DFT results

r2SCAN+rVV10 gives Pbca HfO<sub>2</sub> doped with 6.25% Sn on the cation sublattice plus 1.56% uncompensated vacancies on the O sublattice (zero pressure, one Hf<sub>30</sub>Sn<sub>2</sub>O<sub>63</sub> SQS) (remark: not checked against measurements) a relative energy (polar Pca2_1 phase = 0) of -13.5 meV per formula unit. HSE06 on r2SCAN+rVV10 geometries gives tetragonal (P42/nmc) HfO2 with uncompensated vacancies on 1.56% of the O sites (stress-free, Hf32O63 cell) (remark: the same calculation in r2SCAN+rVV10 missed its lab check) a relative energy (polar Pca2_1 phase = 0) of 73.5 meV per formula unit. r²SCAN gives antipolar o-ZrO<sub>2</sub> (Pbca) with 3.12% of cation sites occupied by Gd and 3.12% by Ta (zero pressure, one Zr<sub>30</sub>GdTaO<sub>64</sub> SQS) (remark: not checked against measurements) a relative energy (polar Pca2_1 phase = 0) of -10.3 meV per formula unit. r2SCAN+rVV10 predicts that Pbca Hf<sub>0.5</sub>Zr<sub>0.5</sub>O<sub>2</sub> doped with 3.12% Ge on the cation sublattice plus 3.12% uncompensated vacancies on the O sublattice (zero pressure, one Zr<sub>16</sub>Hf<sub>15</sub>GeO<sub>62</sub> SQS) (remark: not checked against measurements) has a relative energy (polar Pca2_1 phase = 0) of -5.0 meV per formula unit. HSE06 on r2SCAN+rVV10 geometries gives Sb:ZrO<sub>2</sub> in the antipolar Pbca phase, 12.5 cation% Sb, with compensating V_O on 3.12% of O sites (zero pressure, one Zr<sub>28</sub>Sb<sub>4</sub>O<sub>62</sub> SQS) (remark: not checked against measurements) a relative energy (polar Pca2_1 phase = 0) of 26.0 meV per formula unit. r2SCAN+rVV10 predicts that tetragonal (P42/nmc) HfO2 with Zr on 50% of the cation sites, with the dopants filling adjacent cation planes in turn, normal to the polar phase's b axis (stress-free, Hf16Zr16O64 cell) (remark: this method missed its lab check) has a relative energy (polar Pca2_1 phase = 0) of 54.4 meV per formula unit. r²SCAN predicts that monoclinic (P21/c) Hf0.5Zr0.5O2 with Sn on 18.8% of the cation sites (stress-free, one quasi-random Hf13Zr13Sn6O64 cell) (remark: not checked against measurements) has a relative energy (polar Pca2_1 phase = 0) of -41.2 meV per formula unit. r2SCAN+rVV10 predicts that antipolar orthorhombic (Pbca) HfO2 with Y on 3.12% of the cation sites and Nb on 3.12% of the cation sites (stress-free, one quasi-random Hf30YNbO64 cell) (remark: not checked against measurements) has a relative energy (polar Pca2_1 phase = 0) of -19.6 meV per formula unit. r²SCAN gives ZrO<sub>2</sub>:Y,Ti (P21/c monoclinic), Y on 6.25% and Ti on 3.12% of cation sites, compensating vacancies on 1.56% of O sites (zero pressure, one Zr<sub>29</sub>Y<sub>2</sub>TiO<sub>63</sub> SQS) (remark: not checked against measurements) a relative energy (polar Pca2_1 phase = 0) of -47.4 meV per formula unit. LDA predicts that vacancy-compensated N-doped tetragonal HfO<sub>2</sub> (P42/nmc), with N on 9.38% of anion sites and vacancies on 4.69% of O sites (σ = 0, Hf<sub>32</sub>O<sub>55</sub>N<sub>6</sub> supercell) (remark: the same calculation in r2SCAN+rVV10 missed its lab check) has a relative energy (polar Pca2_1 phase = 0) of -24.4 meV per formula unit. r²SCAN gives magnesium-doped o-Hf<sub>0.5</sub>Zr<sub>0.5</sub>O<sub>2</sub> (Pbcn), dopant content 3.12% of cation sites, compensating oxygen-vacancy content 1.56% of oxygen sites (zero pressure, one Zr<sub>16</sub>Hf<sub>15</sub>MgO<sub>63</sub> SQS) (remark: not checked against measurements) a relative energy (polar Pca2_1 phase = 0) of 62.0 meV per formula unit. PBEsol predicts that antipolar orthorhombic (Pbca) Hf0.5Zr0.5O2 with B on 12.5% of the cation sites and compensating vacancies on 3.12% of the O sites (stress-free, one quasi-random Hf14Zr14B4O62 cell) (remark: not checked against measurements) has a relative energy (polar Pca2_1 phase = 0) of -4.5 meV per formula unit. PBEsol gives tetragonal P42/nmc HfO<sub>2</sub> with Y substituting 6.25% of the cation sites and charge-compensating vacancies on 1.56% of the O sites (zero pressure, one Hf<sub>30</sub>Y<sub>2</sub>O<sub>63</sub> SQS) (remark: the same calculation in r2SCAN+rVV10 missed its lab check) a relative energy (polar Pca2_1 phase = 0) of 37.5 meV per formula unit. LDA gives the antipolar Pbca phase of HfO<sub>2</sub> with 12.5% cation-site Al and 6.25% anion-site F substitution (zero pressure, one Hf<sub>28</sub>Al<sub>4</sub>O<sub>60</sub>F<sub>4</sub> SQS) (remark: not checked against measurements; a more distorted form of the stress-free polar phase is lower) a relative energy (polar Pca2_1 phase = 0) of -5.9 meV per formula unit. PBEsol gives Y-doped m-ZrO<sub>2</sub> (P21/c, 6.25% cation substitution, 1.56% of O sites vacant for charge compensation, dopants filling successive cation planes normal to the polar-phase c axis) (σ = 0, Zr<sub>30</sub>Y<sub>2</sub>O<sub>63</sub> supercell) (remark: not checked against measurements) a relative energy (polar Pca2_1 phase = 0) of -44.5 meV per formula unit. r²SCAN gives tetragonal (P42/nmc) Hf0.5Zr0.5O2 with Sc on 6.25% of the cation sites and Ta on 6.25% of the cation sites (stress-free, one quasi-random Hf14Zr14Sc2Ta2O64 cell) (remark: the same calculation in r2SCAN+rVV10 missed its lab check) a relative energy (polar Pca2_1 phase = 0) of 55.4 meV per formula unit. r2SCAN+rVV10 gives tetragonal P42/nmc ZrO<sub>2</sub> with In substituting 6.25% of the cation sites and charge-compensating vacancies on 1.56% of the O sites (zero pressure, one Zr<sub>30</sub>In<sub>2</sub>O<sub>63</sub> SQS) (remark: this method missed its lab check) a relative energy (polar Pca2_1 phase = 0) of 12.4 meV per formula unit. LDA gives ZrO<sub>2</sub> in the tetragonal P42/nmc phase with 3.12% tin substitution on the cation sublattice (zero pressure, one Zr<sub>31</sub>SnO<sub>64</sub> SQS) (remark: the same calculation in r2SCAN+rVV10 missed its lab check) a relative energy (polar Pca2_1 phase = 0) of 9.6 meV per formula unit. LDA gives O-deficient, In-doped monoclinic Hf<sub>0.5</sub>Zr<sub>0.5</sub>O<sub>2</sub> (P21/c), 18.8% of cation sites holding In and 4.69% of O sites empty for charge neutrality (zero pressure, one Hf<sub>13</sub>Zr<sub>13</sub>In<sub>6</sub>O<sub>61</sub> SQS) (remark: not checked against measurements; the polar phase is strongly distorted; a more distorted form of the stress-free polar phase is lower) a relative energy (polar Pca2_1 phase = 0) of -42.1 meV per formula unit. HSE06 on r2SCAN+rVV10 geometries gives antipolar o-HfO<sub>2</sub> (Pbca) with 6.25% of cation sites occupied by La and 6.25% by Nb (zero pressure, one Hf<sub>28</sub>La<sub>2</sub>Nb<sub>2</sub>O<sub>64</sub> SQS) (remark: not checked against measurements) a relative energy (polar Pca2_1 phase = 0) of -10.1 meV per formula unit. LDA predicts that antipolar orthorhombic (Pbca) HfO2 with Gd on 6.25% of the cation sites and Nb on 6.25% of the cation sites (stress-free, one quasi-random Hf28Gd2Nb2O64 cell) (remark: not checked against measurements) has a relative energy (polar Pca2_1 phase = 0) of -17.3 meV per formula unit. PBEsol gives antipolar orthorhombic (Pbca) HfO2 with Zr on 25% of the cation sites, with the dopants filling adjacent cation planes in turn, normal to the polar phase's c axis (σ = 0, Hf<sub>24</sub>Zr<sub>8</sub>O<sub>64</sub> supercell) (remark: not checked against measurements) a relative energy (polar Pca2_1 phase = 0) of -15.3 meV per formula unit. LDA predicts that tetragonal (P42/nmc) HfO<sub>2</sub> co-doped with Al on 12.5% and Ge on 6.25% of the cation sites, with compensating vacancies on 3.12% of the O sites (zero pressure, one Hf<sub>26</sub>Al<sub>4</sub>Ge<sub>2</sub>O<sub>62</sub> SQS) (remark: the same calculation in r2SCAN+rVV10 missed its lab check; the polar phase is strongly distorted; the tetragonal cell is distorted, and is tetragonal only on average) has a relative energy (polar Pca2_1 phase = 0) of -78.5 meV per formula unit. r²SCAN gives antipolar orthorhombic (Pbca) Hf0.5Zr0.5O2 with La on 6.25% of the cation sites, Si on 3.12% of the cation sites and compensating vacancies on 1.56% of the O sites (stress-free, one quasi-random Zr15Hf14La2SiO63 cell) (remark: not checked against measurements) a relative energy (polar Pca2_1 phase = 0) of 3.6 meV per formula unit. PBEsol predicts that O-deficient, Ba-doped monoclinic ZrO<sub>2</sub> (P21/c), 9.38% of cation sites holding Ba and 4.69% of O sites empty for charge neutrality (zero pressure, one Zr<sub>29</sub>Ba<sub>3</sub>O<sub>61</sub> SQS) (remark: not checked against measurements; the polar phase is strongly distorted) has a relative energy (polar Pca2_1 phase = 0) of 0.6 meV per formula unit. PBEsol gives antipolar orthorhombic (Pbca) ZrO2 with La on 6.25% of the cation sites, Ga on 6.25% of the cation sites and compensating vacancies on 3.12% of the O sites (stress-free, one quasi-random Zr28La2Ga2O62 cell) (remark: not checked against measurements; the polar phase is strongly distorted) a relative energy (polar Pca2_1 phase = 0) of 2.9 meV per formula unit. HSE06 on r2SCAN+rVV10 geometries predicts that non-polar orthorhombic (Pbcn) HfO2 with Gd on 3.12% of the cation sites and F on 1.56% of the anion sites (stress-free, one quasi-random Hf31GdO63F cell) (remark: not checked against measurements) has a relative energy (polar Pca2_1 phase = 0) of 1.6 meV per formula unit. r²SCAN predicts that tetragonal (P42/nmc) ZrO<sub>2</sub> co-doped with Y on 6.25% and Ge on 3.12% of the cation sites, with compensating vacancies on 1.56% of the O sites (zero pressure, one Zr<sub>29</sub>Y<sub>2</sub>GeO<sub>63</sub> SQS) (remark: the same calculation in r2SCAN+rVV10 missed its lab check) has a relative energy (polar Pca2_1 phase = 0) of -20.7 meV per formula unit. PBEsol gives tetragonal (P42/nmc) HfO2 with La on 6.25% of the cation sites and compensating vacancies on 1.56% of the O sites (stress-free, one quasi-random Hf30La2O63 cell) (remark: the same calculation in r2SCAN+rVV10 missed its lab check; the tetragonal cell is distorted, and is tetragonal only on average) a relative energy (polar Pca2_1 phase = 0) of 27.5 meV per formula unit. LDA predicts that silicon-doped monoclinic ZrO<sub>2</sub>, S.G. P21/c, 3.12% cation-site doping, 3.12% of O sites vacant and uncompensated (zero pressure, one Zr<sub>31</sub>SiO<sub>62</sub> SQS) (remark: not checked against measurements) has a relative energy (polar Pca2_1 phase = 0) of -31.5 meV per formula unit. r²SCAN predicts that monoclinic (P21/c) HfO2 with Sm on 6.25% of the cation sites and compensating vacancies on 1.56% of the O sites (stress-free, one quasi-random Hf30Sm2O63 cell) (remark: not checked against measurements) has a relative energy (polar Pca2_1 phase = 0) of -44.5 meV per formula unit. PBEsol predicts that O-deficient, La-doped monoclinic ZrO<sub>2</sub> (P21/c), 6.25% of cation sites holding La and 1.56% of O sites empty for charge neutrality (zero pressure, one Zr<sub>30</sub>La<sub>2</sub>O<sub>63</sub> SQS) (remark: not checked against measurements) has a relative energy (polar Pca2_1 phase = 0) of -26.5 meV per formula unit.